Calculated properties

Task: estimate the r2SCAN on r2SCAN+rVV10 geometries result for one CH4 molecule in SiOCN glass (H atomic fraction 11%, model stoichiometry Si<sub>40</sub>O<sub>40</sub>N<sub>18</sub>C<sub>10</sub>H<sub>14</sub>) (at one cell's bottleneck, in a ring of 9 Si, 2 C, 4 N and 3 O atoms, centred 1.66 Å from the nearest atom of the undisturbed glass, closest contact H to H 1.79 Å) (remark: not checked against measurements; the glass is a bond-switching model).
Answer: barrier to permeation (highest point of the easiest path through the glass, relative to the free gas) 1.81 eV and barrier to diffusion (highest point of the easiest path through the glass, relative to the lowest site) 1.91 eV

Task: estimate the rev-vdW-DF2 on r2SCAN+rVV10 geometries result for one Ar atom in amorphous-phase HfSiO<sub>4</sub> (diffusion bottleneck of a single cell, in an Hf4Si2O6 ring, centered 2.01 Å from the closest atom of the guest-free glass, closest contact d(Ar–O) = 2.61 Å) (remark: not checked against measurements; a learned potential made the glass; the top is approximate, as no saddle converged).
Answer: barrier to permeation (highest point of the easiest path through the glass, relative to the free gas) 1.51 eV and barrier to diffusion (highest point of the easiest path through the glass, relative to the lowest site) 1.80 eV

Q: What does rev-vdW-DF2 on r2SCAN+rVV10 geometries give for one CO2 molecule in organosilicate glass (SiCOH) with one methyl group to three Si (modelled as Si30C10O55H30) (at one cell's bottleneck, in a ring of 11 Si and 11 O atoms, centred 2.1 Å from the nearest atom of the undisturbed glass, closest contact O to H 2.34 Å) (remark: not checked against measurements; the glass is a bond-switching model)?
A: The barrier to permeation (highest point of the easiest path through the glass, relative to the free gas) is 0.41 eV and the barrier to diffusion (highest point of the easiest path through the glass, relative to the lowest site) is 0.82 eV.

Task: estimate the r2SCAN on r2SCAN+rVV10 geometries result for one CH4 molecule in organosilicate glass (SiCOH) with two methyl groups to three Si (modelled as Si27C18O45H54) (remark: not checked against measurements; the glass is a bond-switching model; in some cells the gas only turns or shifts at the saddle, or one of the path's saddles is unconfirmed, so the barrier may be too low, or a lower path may be missing, or the top is approximate, as no saddle converged, or what the saddle joins is unconfirmed, or the barrier is only a lower bound for its path).
Answer: barrier to permeation (highest point of the easiest path through the glass, relative to the free gas, median over 5 cells) 0.37 eV and barrier to diffusion (highest point of the easiest path through the glass, relative to the lowest site, median over 5 cells) 0.41 eV

Q: What does rev-vdW-DF2 on r2SCAN+rVV10 geometries give for one HCl molecule in borophosphosilicate glass (BPSG) with 3 B and 2 P atoms per 14 Si atoms (Si<sub>28</sub>B<sub>6</sub>P<sub>4</sub>O<sub>75</sub> cell) (at the diffusion bottleneck of one supercell, ring containing 5 Si, 1 B, 1 P and 7 O, centred 2.17 Å from the nearest atom of the undistorted network, closest approach H···O 1.82 Å) (remark: not checked against measurements; the glass is a bond-switching model; for the intact gas, which may also react with the glass)?
A: The barrier to permeation (highest point of the easiest path through the glass, relative to the free gas) is 0.98 eV and the barrier to diffusion (highest point of the easiest path through the glass, relative to the lowest site) is 1.46 eV.

Q: What does r2SCAN+rVV10 give for one He atom in amorphous Nb2O5 (at one cell's bottleneck, in a ring of 6 Nb and 6 O atoms, centred 2.08 Å from the nearest atom of the undisturbed glass, closest contact He to O 2.35 Å) (remark: not checked against measurements; a learned potential made the glass)?
A: The barrier to permeation (highest point of the easiest path through the glass, relative to the free gas) is 0.16 eV, the barrier to diffusion (highest point of the easiest path through the glass, relative to the lowest site) is 0.22 eV and the zero-point correction to the barrier to permeation is 0.04 eV.

Q: What does r2SCAN on r2SCAN+rVV10 geometries give for one triplet O2 molecule in amorphous Si<sub>36</sub>O<sub>75</sub>H<sub>6</sub> cell representing SiO<sub>2</sub> with one OH per six silicon atoms (in the ring of 10 Si and 10 O atoms forming one cell's bottleneck, centred 2.28 Å from the nearest atom of the undisturbed network, closest approach 2.58 Å (O to O)) (remark: not checked against measurements; the glass is a bond-switching model; the search can miss sites where the gas takes an electron or reacts)?
A: The barrier to permeation (highest point of the easiest path through the glass, relative to the free gas) is 0.44 eV and the barrier to diffusion (highest point of the easiest path through the glass, relative to the lowest site) is 0.53 eV.

Q: What does rev-vdW-DF2 on r2SCAN+rVV10 geometries give for one H2O molecule in amorphous-phase Al<sub>2</sub>SiO<sub>5</sub> (diffusion bottleneck of a single cell, in an Al4Si2O6 ring, centered 1.58 Å from the closest atom of the guest-free glass, closest contact d(H–O) = 1.35 Å) (remark: not checked against measurements; a learned potential made the glass; for the intact gas, which may also react with the glass; a lower path may be missing)?
A: The barrier to permeation (highest point of the easiest path through the glass, relative to the free gas) is 1.58 eV and the barrier to diffusion (highest point of the easiest path through the glass, relative to the lowest site) is 2.65 eV.

Q: What does rev-vdW-DF2 on r2SCAN+rVV10 geometries give for one CO molecule in amorphous phosphosilicate with a 1:8 phosphorus-to-silicon atom ratio (represented by Si<sub>32</sub>P<sub>4</sub>O<sub>74</sub>) (in the ring of 8 Si and 8 O forming one cell's limiting constriction, whose centre lies 1.76 Å from the nearest atom of the undistorted network, shortest contact 2.41 Å for C···O) (remark: not checked against measurements; the glass is a bond-switching model)?
A: The barrier to permeation (highest point of the easiest path through the glass, relative to the free gas) is 1.03 eV and the barrier to diffusion (highest point of the easiest path through the glass, relative to the lowest site) is 1.28 eV.

Q: What does rev-vdW-DF2 on r2SCAN+rVV10 geometries give for one H2 molecule in H-free amorphous silicon oxycarbide with 9 at.% C (Si<sub>42</sub>C<sub>10</sub>O<sub>64</sub> model) (diffusion bottleneck of a single cell, in an Si10C1O9 ring, centered 2.33 Å from the closest atom of the guest-free glass, closest contact d(H–O) = 2.20 Å) (remark: not checked against measurements; the glass is a bond-switching model)?
A: The barrier to permeation (highest point of the easiest path through the glass, relative to the free gas) is 0.18 eV and the barrier to diffusion (highest point of the easiest path through the glass, relative to the lowest site) is 0.33 eV.

Task: estimate the rev-vdW-DF2 on r2SCAN+rVV10 geometries result for one Kr atom in sp²-bonded a-BN (remark: not checked against measurements; the glass is a bond-switching model).
Answer: barrier to permeation (highest point of the easiest path through the glass, relative to the free gas, median over 5 cells) 4.34 eV and barrier to diffusion (highest point of the easiest path through the glass, relative to the lowest site, median over 5 cells) 4.60 eV

Task: estimate the PBE0-D3(BJ) on r2SCAN+rVV10 geometries result for one NO molecule in amorphous SiO2 (at one cell's bottleneck, in a ring of 9 Si and 9 O atoms, centred 2.25 Å from the nearest atom of the undisturbed glass, closest contact O to O 2.51 Å) (remark: not checked against measurements; a learned potential made the glass; the search can miss sites where the gas takes an electron or reacts).
Answer: barrier to permeation (highest point of the easiest path through the glass, relative to the free gas) 0.77 eV and barrier to diffusion (highest point of the easiest path through the glass, relative to the lowest site) 1.05 eV

Task: estimate the r2SCAN on r2SCAN+rVV10 geometries result for one Kr atom in a-C:H with 36 at.% H (modeled as C<sub>96</sub>H<sub>54</sub>) (site: one cell's bottleneck, ring: 17 C, center to nearest atom of undisturbed glass: 1.51 Å, shortest contact: Kr–H 2.21 Å) (remark: not checked against measurements; the glass is a bond-switching model).
Answer: barrier to permeation (highest point of the easiest path through the glass, relative to the free gas) 3.50 eV and barrier to diffusion (highest point of the easiest path through the glass, relative to the lowest site) 3.07 eV

Task: estimate the rev-vdW-DF2 on r2SCAN+rVV10 geometries result for one CH4 molecule in hydrogenated amorphous silicon carbon nitride (SiCN:H) with 39 at.% H (model composition Si<sub>36</sub>N<sub>22</sub>C<sub>28</sub>H<sub>54</sub>) (closest guest–host pair H···H at 1.70 Å, in one cell's bottleneck centred 1.97 Å from the nearest atom of the glass without the guest) (remark: not checked against measurements; the glass is a bond-switching model).
Answer: barrier to permeation (highest point of the easiest path through the glass, relative to the free gas) 0.82 eV and barrier to diffusion (highest point of the easiest path through the glass, relative to the lowest site) 0.99 eV

Task: estimate the rev-vdW-DF2 on r2SCAN+rVV10 geometries result for one triplet O2 molecule in hydrogenated amorphous silicon carbide (SiC:H) with 42% H (modelled as Si40C44H60) (at one cell's bottleneck, centred 1.46 Å from the nearest atom of the undisturbed glass, closest contact O to H 2.11 Å) (remark: not checked against measurements; the glass is a bond-switching model; the search can miss sites where the gas takes an electron or reacts; the gas is partly an ion, which semilocal DFT favours; another electronic state may be lower).
Answer: barrier to permeation (highest point of the easiest path through the glass, relative to the free gas) 1.48 eV and barrier to diffusion (highest point of the easiest path through the glass, relative to the lowest site) 1.31 eV

Q: What does PBE0-D3(BJ) on r2SCAN+rVV10 geometries give for one N2 molecule in SiBCN glass (H atomic fraction 8%, model stoichiometry Si<sub>28</sub>B<sub>24</sub>N<sub>54</sub>C<sub>8</sub>H<sub>10</sub>) (at one cell's bottleneck, in a ring of 3 Si, 4 B, 1 C and 6 N atoms, centred 1.4 Å from the nearest atom of the undisturbed glass, closest contact N to H 1.91 Å) (remark: not checked against measurements; the glass is a bond-switching model; for the intact gas, which may also react with the glass)?
A: The barrier to permeation (highest point of the easiest path through the glass, relative to the free gas) is 1.92 eV and the barrier to diffusion (highest point of the easiest path through the glass, relative to the lowest site) is 2.29 eV.

Task: estimate the PBE0-D3(BJ) on r2SCAN+rVV10 geometries result for one H2 molecule in amorphous-phase Ga<sub>2</sub>O<sub>3</sub> (in the ring of 4 Ga and 4 O forming one cell's limiting constriction, whose centre lies 1.98 Å from the nearest atom of the undistorted network, shortest contact 1.89 Å for H···O) (remark: not checked against measurements; a learned potential made the glass; for the intact gas, which may also react with the glass).
Answer: barrier to permeation (highest point of the easiest path through the glass, relative to the free gas) 1.43 eV

Task: estimate the rev-vdW-DF2 on r2SCAN+rVV10 geometries result for one CO molecule in SiN:H (amorphous, H content 20 at.%, model Si<sub>44</sub>N<sub>62</sub>H<sub>26</sub>) (at one supercell's bottleneck, with a closest C–H contact of 2.24 Å and its centre 1.66 Å from the nearest atom of the empty host) (remark: not checked against measurements; the glass is a bond-switching model; bonds of the glass change; for the intact gas, which may also react with the glass; the gas reacts beyond the saddle).
Answer: barrier to permeation (highest point of the easiest path through the glass, relative to the free gas) 2.52 eV and barrier to diffusion (highest point of the easiest path through the glass, relative to the lowest site) 2.10 eV

Q: What does r2SCAN+rVV10 give for one Ne atom in amorphous-phase AlN (diffusion bottleneck in one simulation cell, ring of 4 Al + 4 N, center 1.68 Å from the nearest unperturbed host atom, closest contact d(Ne–Al) = 2.04 Å) (remark: not checked against measurements; a learned potential made the glass; bonds of the glass change)?
A: The barrier to permeation (highest point of the easiest path through the glass, relative to the free gas) is 3.88 eV, the barrier to diffusion (highest point of the easiest path through the glass, relative to the lowest site) is 2.72 eV and the zero-point correction to the barrier to permeation is 0.05 eV.

Task: estimate the r2SCAN on r2SCAN+rVV10 geometries result for one NH3 molecule in bridged organosilica glass (SiCOH) with 25% CH<sub>2</sub> and 75% O bridges (simulated as Si<sub>32</sub>C<sub>16</sub>O<sub>48</sub>H<sub>32</sub>) (closest guest–host pair H···H at 1.97 Å, in one cell's bottleneck centred 0.84 Å from the nearest atom of the glass without the guest) (remark: not checked against measurements; the glass is a bond-switching model; what the saddle joins is unconfirmed; a lower path may be missing; the top is approximate, as no saddle converged).
Answer: barrier to permeation (highest point of the easiest path through the glass, relative to the free gas) 0.97 eV and barrier to diffusion (highest point of the easiest path through the glass, relative to the lowest site) 1.27 eV

Task: estimate the r2SCAN on r2SCAN+rVV10 geometries result for one Ne atom in amorphous-phase Si<sub>3</sub>N<sub>4</sub> (remark: not checked against measurements; a learned potential made the glass; in some cells the top is approximate, as no saddle converged).
Answer: barrier to permeation (highest point of the easiest path through the glass, relative to the free gas, median over 5 cells) 4.52 eV and barrier to diffusion (highest point of the easiest path through the glass, relative to the lowest site, median over 5 cells) 4.12 eV

Task: estimate the r2SCAN on r2SCAN+rVV10 geometries result for one H2 molecule in SiOₓ glass (x = 1.5, simulated as Si<sub>44</sub>O<sub>66</sub>) (in the ring of 7 Si and 7 O forming one cell's limiting constriction, whose centre lies 2.29 Å from the nearest atom of the undistorted network, shortest contact 2.36 Å for H···O) (remark: not checked against measurements; the glass is a bond-switching model).
Answer: barrier to permeation (highest point of the easiest path through the glass, relative to the free gas) 0.39 eV and barrier to diffusion (highest point of the easiest path through the glass, relative to the lowest site) 0.44 eV

Task: estimate the rev-vdW-DF2 on r2SCAN+rVV10 geometries result for one Ar atom in amorphous-phase Si<sub>4</sub>O<sub>5</sub>N<sub>2</sub> (remark: not checked against measurements; a learned potential made the glass).
Answer: barrier to permeation (highest point of the easiest path through the glass, relative to the free gas, median over 5 cells) 2.15 eV and barrier to diffusion (highest point of the easiest path through the glass, relative to the lowest site, median over 5 cells) 2.38 eV

Q: What does r2SCAN on r2SCAN+rVV10 geometries give for one Ar atom in SiOₓ glass (x = 1.75, simulated as Si<sub>40</sub>O<sub>70</sub>) (in the ring of 7 Si and 7 O forming one cell's limiting constriction, whose centre lies 1.89 Å from the nearest atom of the undistorted network, shortest contact 2.57 Å for Ar···O) (remark: not checked against measurements; the glass is a bond-switching model)?
A: The barrier to permeation (highest point of the easiest path through the glass, relative to the free gas) is 1.76 eV and the barrier to diffusion (highest point of the easiest path through the glass, relative to the lowest site) is 1.83 eV.

Task: estimate the rev-vdW-DF2 on r2SCAN+rVV10 geometries result for one NH3 molecule in amorphous Si<sub>36</sub>F<sub>8</sub>O<sub>68</sub> representing fluorosilicate glass (SiOF) with 7 at.% F (in the ring of 8 Si and 8 O forming one cell's limiting constriction, whose centre lies 1.71 Å from the nearest atom of the undistorted network, shortest contact 2.15 Å for H···O) (remark: not checked against measurements; the glass is a bond-switching model; a lower path may be missing).
Answer: barrier to permeation (highest point of the easiest path through the glass, relative to the free gas) 0.54 eV and barrier to diffusion (highest point of the easiest path through the glass, relative to the lowest site) 1.07 eV

Q: What does r2SCAN+rVV10 give for one CO2 molecule in hydrogenated amorphous silicon carbon nitride (SiCN:H) with 21 at.% H (model composition Si<sub>46</sub>N<sub>32</sub>C<sub>26</sub>H<sub>28</sub>) (one cell's bottleneck, 10 Si/6 C/4 N ring, center 1.66 Å from nearest pristine-glass atom, min. contact 2.18 Å (O–H)) (remark: not checked against measurements; the glass is a bond-switching model; for the intact gas, which may also react with the glass)?
A: The barrier to permeation (highest point of the easiest path through the glass, relative to the free gas) is 0.40 eV, the barrier to diffusion (highest point of the easiest path through the glass, relative to the lowest site) is 0.84 eV and the zero-point correction to the barrier to permeation is 0.03 eV.

Q: What does r2SCAN+rVV10 give for one Kr atom in amorphous-phase Al<sub>2</sub>O<sub>3</sub> (in the ring of 5 Al and 5 O forming one cell's limiting constriction, whose centre lies 1.56 Å from the nearest atom of the undistorted network, shortest contact 2.46 Å for Kr···O) (remark: not checked against measurements; a learned potential made the glass; bonds of the glass change; one of the path's saddles is unconfirmed, so the barrier may be too low; a lower path may be missing; the top is approximate, as no saddle converged)?
A: The barrier to permeation (highest point of the easiest path through the glass, relative to the free gas) is 6.41 eV, the barrier to diffusion (highest point of the easiest path through the glass, relative to the lowest site) is 5.15 eV and the zero-point correction to the barrier to permeation is 0.03 eV.

Task: estimate the PBE0-D3(BJ) on r2SCAN+rVV10 geometries result for one H2 molecule in amorphous Ta2O5 (at one cell's bottleneck, in a ring of 5 Ta and 5 O atoms, centred 1.48 Å from the nearest atom of the undisturbed glass, closest contact H to O 2.12 Å) (remark: not checked against measurements; a learned potential made the glass).
Answer: barrier to permeation (highest point of the easiest path through the glass, relative to the free gas) 0.95 eV and barrier to diffusion (highest point of the easiest path through the glass, relative to the lowest site) 1.04 eV

Q: What does PBE0-D3(BJ) on r2SCAN+rVV10 geometries give for one H2 molecule in organosilicate glass (SiCOH) with one methyl group to each Si (modelled as Si22C22O33H66) (at one cell's bottleneck, centred 2.13 Å from the nearest atom of the undisturbed glass, closest contact H to H 2.26 Å) (remark: not checked against measurements; the glass is a bond-switching model)?
A: The barrier to permeation (highest point of the easiest path through the glass, relative to the free gas) is 0.11 eV and the barrier to diffusion (highest point of the easiest path through the glass, relative to the lowest site) is 0.24 eV.